Compound; Space group; Case; Method; Median free path ℓ of the phonons that carry heat [nm]; κ-weighted median phonon speed [km s⁻¹]; Median lifetime of the phonons responsible for heat conduction [ps]
LaYV₂O₈; I4̄m2; at a temperature of 600 K; r2SCAN meta-GGA; 13; 3.4; 3.1
Sn₇GeO₁₆; Immm; at a temperature of 600 K; r2SCAN meta-GGA; 30; 3.6; 8.1
Li₂SrSiO₄; P3₁21; at a temperature of 300 K; r2SCAN meta-GGA; 30; 3.9; 7.5
pyrite-type RuS₂; Pa3̄; at a temperature of 600 K; r2SCAN meta-GGA; 43; 4.1; 9.7
Ba6Lu2W3O18; R-3m; at 300 K; r2SCAN meta-GGA; 14; 2.3; 6.6
CoNbO₄; C2/m; at a temperature of 300 K; r2SCAN+U; 100; 3.8; 21
Co2Al9; P21/c; at 300 K; r2SCAN meta-GGA; 40; 4.2; 7.5
YCoF₅; C2/c; at a temperature of 300 K; r2SCAN+U; 6.4; 2.9; 1.8
Mg₃₀NiFeO₃₂; P4/mmm; at a temperature of 300 K; r2SCAN+U; 210; 6.0; 36
half-Heusler LuNiSb; F-43m; at 600 K; r2SCAN meta-GGA; 25; 2.4; 9.5
CaLaAlO4; I4mm; at 600 K; r2SCAN meta-GGA; 7.0; 3.9; 2.1
ReGaSi; P4/nmm; at a temperature of 600 K; r2SCAN meta-GGA; 14; 2.8; 5.0
SrRu₃O₉; P2₁/m; at a temperature of 600 K; r2SCAN meta-GGA; 13; 3.2; 3.3
EuZrS3; Pnma; at 600 K; r2SCAN meta-GGA; 3.5; 2.4; 2.5
Cr3BO6; Pnma; at 600 K; r2SCAN+U; 53; 4.8; 9.4
SmTaO4; P2/c; at 300 K; r2SCAN meta-GGA; 36; 2.8; 12